Simulation summary

With rev-vdW-DF2, we obtain for an ordered monolayer of the thiol C11H25NS (R-SH → RS* + H*, R = 11-aminoundecyl, H* on a surface anion) on anatase-type TiO2 with a clean exposed (101) plane (remark: not checked against measurements; a small difference, which magnifies errors; at one density or more, protons moved, so the layer isn't quite the equation's product) a ΔE_rxn per additional molecule for a coverage change from 2.58 to 3.45 nm⁻² (exothermic if negative) of -1.5 eV and a ΔE_rxn per additional molecule for a coverage change from 3.45 to 5.17 nm⁻² (exothermic if negative) of -1.8 eV.